[r2SCAN+D3(BJ)] Cu2CdSnTe4 in I-42m: calculated widest gap near the Fermi level = 0.483 eV, calculated gap between filled and empty levels = 0.165 eV
[LDA] Ga3Al2P5 in #5: calculated smallest direct gap = 2.050 eV
[vdW-DF2] Si4PN3 in #12: volume = 15.2 Å³/atom
[PET-OMAD-S (machine-learned potential)] ZrWGe in #62, neutral helium interstitial defect (He_i), relative to the pure elements, supercell of 24 atoms: formation energy = 3.48 eV
[HSE06] InAl2As3 in #9, (010) surface, 18.5 Å slab: surface energy = 0.68 J/m2
[HSE06] Sc4Pt2PdAg in R-3m, neutral Pt-on-Pd antisite, 32-atom cell, from the pure elements (remark: doubtful: it includes the strain energy of another functional's geometry): formation energy = -0.61 eV
[PBEsol] chalcopyrite copper aluminum ditelluride: shear modulus (Hill average) = 25.50 GPa, Young's modulus (Hill average) = 66.71 GPa, elastic constant C11 = 80.12 GPa, elastic constant C12 = 46.50 GPa, elastic constant C13 = 47.25 GPa, elastic constant C33 = 79.64 GPa
[HISS+SOC] tungsten ditelluride, selenium substituting for tellurium (SeTe) in a sheet, 12.5% Se-doped: calculated widest gap near the Fermi level = 1.150 eV, calculated gap between filled and empty levels = 1.150 eV
[LDA] La3Ag5Zn6 in #12, neutral silver-on-lanthanum antisite defect (AgLa) (17-fold site), calculated in a cell of 28 atoms: density of states within about 0.4 eV of the Fermi level = 0.525 states/eV per atom
[r2SCAN] Ag2Al2STe3 in #5, phosphorus substituting for sulfur (PS), substitution level 1/6: lattice constant a = 13.04 Å, lattice constant b = 6.284 Å, lattice constant c = 6.148 Å, mean distance from the doped site to its 4 nearest neighbours = 2.374 Å, change in volume per atom = -0.064 %
[HSE06] In2Al3Sb5 in #44, (010) surface, 11.1 Å slab: calculated band gap = 1.16 eV
[HSE06] MgIrZn in #74, gold substituting for iridium (AuIr), 8.33% Au-doped: density of states within about 0.4 eV of the Fermi level = 0.343 states/eV per atom
[PBEsol+DMFT] vanadium diselenide in #187, two-dimensional (2D) nanosheet, 2-layer: largest lasting moment of a d shell in the paramagnet = 0.599 μB, largest instantaneous moment of a d shell = 1.863 μB, mass enhancement of the quasiparticles = 1.640
[PBEsol] gadolinium tetraboride in #127: lattice constant a = 7.091 Å, lattice constant c = 4.012 Å [experiment: a = 7.144, c = 4.048 Å (UB4 type)]
[MS1] SrRuGa in P4/nmm: calculated band gap = 0.00 eV
[HSE06] MgAg2SnSe4 in #121: calculated gap between filled and empty levels = 1.024 eV
[r2SCAN] FePtPdNi in #160, (11-20) surface, 6.7 Å slab: density of states within about 0.2 eV of the Fermi level = 0.806 states/eV per atom, spin polarisation near the Fermi level = -53.85 %, largest spin moment on one atom = 3.356 μB
[r2SCAN+SOC] InSnSb in #156, (11-20) surface, 10.7 Å slab: density of states within about 0.2 eV of the Fermi level = 0.405 states/eV per atom
[r2SCAN] Sr3GeO in Pnma: formation energy = -1.60 eV/atom
[r2SCAN] Ba2O in #129, (100) surface, 12.6 Å slab: density of states within about 0.2 eV of the Fermi level = 0.866 states/eV per atom
[GFN1-xTB (tight binding)] Ge7Si5 in #6, neutral germanium-on-silicon antisite defect (GeSi) (site 1 of 5), calculated in a cell of 24 atoms: calculated widest gap near the Fermi level = 0.225 eV, calculated gap between filled and empty levels = 0.225 eV
[vdW-DF-cx] Ca2HfIr3 in #194, neutral hafnium-on-iridium antisite defect (HfIr), calculated in a cell of 36 atoms: density of states within about 0.4 eV of the Fermi level = 0.627 states/eV per atom
[r2SCAN+rVV10] RuNi7 in #225, copper substituting for ruthenium (CuRu), substitution level 1/4: density of states within about 0.4 eV of the Fermi level = 1.048 states/eV per atom, spin polarisation near the Fermi level = -60.87 %, net spin moment of the cell = 25.68 μB, largest spin moment on one atom = 1.443 μB
[r2SCAN+SOC] Y2Sc3SiTe5 in #12 (remark: doubtful: it includes the strain energy of another functional's geometry): energy of mixing from Sc5SiTe5 and Y5SiTe5 in the C2/m structure = 20.38 meV/atom